Calculated properties

α-diplatinum silicide was studied in r2SCAN, where its mean density of states in a window of roughly ±0.2 eV centred on E_F equals 0.239 states/eV per atom and its average band velocity magnitude at E_F equals 11.07 10⁵ m/s.

Within PBE, TiMo2 intermetallic (I4/mmm, no. 139) (in the WMo2 lattice) is found to have a mean density of states in a window of roughly ±0.2 eV centred on E_F of 0.843 states/eV per atom and an average band velocity magnitude at E_F of 4.606 10⁵ m/s.

Within PBEsol, NaTl-type LiZn is found to have a mean density of states in a window of roughly ±0.2 eV centred on E_F of 0.304 states/eV per atom, an average band velocity magnitude at E_F of 10.16 10⁵ m/s, an intraband plasma frequency ω_p (isotropic average) of 7.919 eV and a bulk resistivity × MFP, directional mean of 8.403 10⁻¹⁶ Ω m².

anti-NiAs-type niobium nitride (+1% biaxial strain parallel to (0001)) was studied in WC, where its mean density of states in a window of roughly ±0.2 eV centred on E_F equals 0.216 states/eV per atom and its average band velocity magnitude at E_F equals 4.755 10⁵ m/s.

TaGa3 (I4/mmm) (+2.4% biaxial strain in the (001) plane) was studied in r2SCAN, where its mean density of states in a window of roughly ±0.2 eV centred on E_F equals 0.184 states/eV per atom, its average band velocity magnitude at E_F equals 3.676 10⁵ m/s, its intraband plasma frequency ω_p (isotropic average) equals 2.447 eV, its in-plane Drude plasma frequency equals 2.549 eV, its Drude plasma frequency for light polarized along c equals 2.229 eV and its bulk resistivity × MFP, directional mean equals 43.27 10⁻¹⁶ Ω m².

Within r2SCAN, CaSn intermetallic (Cmcm, no. 63) is found to have a mean density of states in a window of roughly ±0.2 eV centred on E_F of 0.425 states/eV per atom, an average band velocity magnitude at E_F of 4.341 10⁵ m/s, an intraband plasma frequency ω_p (isotropic average) of 2.828 eV and a bulk resistivity × MFP, directional mean of 33.89 10⁻¹⁶ Ω m².

Al2Cu (P-3m1) was studied in PBEsol, where its mean density of states in a window of roughly ±0.2 eV centred on E_F equals 0.271 states/eV per atom, its average band velocity magnitude at E_F equals 9.376 10⁵ m/s, its intraband plasma frequency ω_p (isotropic average) equals 7.613 eV, its in-plane Drude plasma frequency equals 8.266 eV, its Drude plasma frequency for light polarized along c equals 6.100 eV and its bulk resistivity × MFP, directional mean equals 9.976 10⁻¹⁶ Ω m².

calcium palladium arsenide (CaPd2As2) (I4/mmm, no. 139) was studied in PBEsol, where its mean density of states in a window of roughly ±0.2 eV centred on E_F equals 0.364 states/eV per atom, its isotropic shear modulus μ (Hill approximation) equals 30.64 GPa, its polycrystalline Young's modulus (Hill) equals 83.46 GPa, its elastic constant C11 equals 149.7 GPa, its elastic constant C12 equals 56.33 GPa and its elastic constant C13 equals 86.21 GPa.